DFT results

Q: What does DFT-PBEsol give for RuNi2Pt2Pd in P4/mmm (biaxially strained by +1% in the (001) plane)?
A: The theoretical band gap is 0.00 eV.

Q: What does DFT (LDA) give for LuCoPb in P63/mmc?
A: The density of states within about 0.2 eV of the Fermi level is 0.665 states/eV per atom.

Q: What does DFT-HSE06 give for PtN2 in Pa-3 ((111) biaxial strain, ε∥ = -1.5%, ε⊥ = 0)?
A: The theoretical band gap is 2.88 eV.

Q: What does HISS give for MgLaAu2Zn2 in C2/m?
A: The volume is 20.7 Å³/atom.

Q: What does DFT-HSE06 give for ordered YAuSi0.25Ge0.75 in Cm?
A: The volume is 20.6 Å³/atom.

Q: What does DFT-PBEsol give for CsRb2TcO4 in I-42m?
A: The shear modulus (Hill average) is 10.17 GPa, the Young's modulus (Hill average) is 27.39 GPa, the elastic constant C11 is 69.49 GPa, the elastic constant C12 is 24.64 GPa, the elastic constant C13 is 21.65 GPa and the elastic constant C33 is 27.01 GPa.

Task: estimate the MACE-MPA-0 (machine-learned potential) result for W3N in P6322.
Answer: energy of formation -0.03 eV/atom

Q: What does DFT-PBEsol give for AlBN2 in P3m1?
A: The mean electron mass is 0.49 m_e.